Simulation summary

Crystal; Symmetry; System; Method; Remark; Result; measured
palladium selenide Pd2Se3; Cmcm; sheet, 3-layer slab; TASK; -; IP 4.8 eV; -
aluminum chloride AlCl3; R-3; sheet, 2-layer slab; PET-OMAD-S+D3(BJ) (machine-learned potential); -; cleavage energy Ecl 0.3 J m-2; -
intermetallic BaPdGa6; P4/mmm; -; rev-vdW-DF2; -; average DOS within approximately ±0.4 eV of the Fermi level 0.327 states/eV per atom; -
NaHCN2; Pbcm; neutral V_N defect (3-fold site), relative to the pure elements, supercell of 40 atoms; DFT (LDA); doubtful: it includes the strain energy of another functional's geometry; energy of formation 3.8 eV; -
wurtzite BP; -; Sb_B defect, substitution level 1/36; r²SCAN+D3(BJ)-ATM; -; "theoretical largest Eg near the Fermi energy 0.884 eV; theoretical energy of the lowest unoccupied state relative to the highest occupied state 0.000 eV"; undoped BP (adamantine, F-43m): band gap = 2.0 eV (300 K)
ordered Ta0.5Nb0.5VN2; P-6m2; F_N defect (next to 3 Ta and 3 V), substitution level 1/16; DFT (r2SCAN); doubtful; "lattice parameter along the a axis 2.904 Å; length of lattice vector c 10.81 Å; avg. dopant–NN distance (6 neighbors) 2.279 Å; volume change per atom 2.637 %"; -
Nb2PdPtGe2; Pmc21; -; DFT (LDA); -; ΔHf -0.6 eV/atom; -
copper manganese bromide CuMnBr6; C2/m; Fe_Cu defect, substitution level 1/4; r²SCAN+rVV10; -; "average DOS within approximately ±0.4 eV of the Fermi level 0.378 states/eV per atom; degree of spin polarisation around EF 18.95 %; total spin moment ms of the cell 21 μ_B; maximum site-projected spin moment 3.946 μ_B"; -
magnesium telluride MgTe; R-3m; Cd_Mg defect, substitution level 1/14; r²SCAN+D3(BJ); -; "lattice parameter along the a axis 4.622 Å; length of lattice vector c 21.31 Å; avg. dopant–NN distance (4 neighbors) 2.857 Å; volume change per atom -0.065 %"; -
zirconium phosphide ZrP; R3m; As_P defect (site 2 of 2), substitution level 1/14; r²SCAN+SOC; -; average DOS within approximately ±0.4 eV of the Fermi level 0.278 states/eV per atom; -
YTaGe; I4/mmm; neutral Ta interstitial, 30-atom cell; DFT (r2SCAN); -; maximum host-atom displacement 1.877 Å; -
intermetallic PtPdCuSn; I-4m2; -; DFT (r2SCAN); -; average DOS within approximately ±0.4 eV of the Fermi level 0.371 states/eV per atom; -
intermetallic Ta2Nb5; R-3m; (0001) slab, t_film = 13.3 Å; r²SCAN+SOC; -; average DOS within approximately ±0.2 eV of the Fermi level 1.224 states/eV per atom; -
strontium palladium gold arsenide SrPdAuAs2; P4/nmm; -; hybrid DFT (HSE06); -; theoretical VBM–CBM gap 0.0 eV; -
tantalum rhodium phosphide TaRhP; Pnma; -; DFT (r2SCAN); -; volume 14 Å3/atom; -
Y3As2PO12; C222; -; DFT-PBEsol; doubtful: the cell and its end members may not have kept one structure; alloy formation enthalpy from the P6222 parent compounds YPO4 and YAsO4 1.539 meV atom⁻¹; -
Ba2MgS2I2; I4/mmm; (100) slab, t_film = 12.4 Å; DFT-PBEsol; -; IP 4.4 eV; -
potassium cobalt copper phosphide K8CoCuP4; P2/m; -; MACE-MPA-0 (machine-learned potential); -; volume 34 Å3/atom; -
intermetallic Pd2Cu7; P-31m; (10-10) slab, t_film = 7.8 Å; DFT (r2SCAN); -; work function 4.3 eV; -
Na2CdSiSe2S2; C2; -; hybrid DFT (HSE06); -; alloy formation enthalpy from the I-42m parent compounds Na2CdSiSe4 and Na2CdSiS4 0.695 meV atom⁻¹; -
L12 Pt3In; Pm-3m; (311) surface, 6.0 Å film; DFT-PBEsol; -; work function 5.0 eV; -
yttrium indium sulfide Y4InS2; P21/m; Sn_In defect, substitution level 1/4; r²SCAN+SOC; -; average DOS within approximately ±0.4 eV of the Fermi level 0.590 states/eV per atom; -
ordered Sr0.5Ca0.5UO4; P2/m; -; hybrid DFT (HSE06); -; "theoretical largest Eg near the Fermi energy 3.661 eV; theoretical energy of the lowest unoccupied state relative to the highest occupied state 3.661 eV"; -
BaCaCoWO6; F-43m; -; DFT (r2SCAN); -; volume 13 Å3/atom; -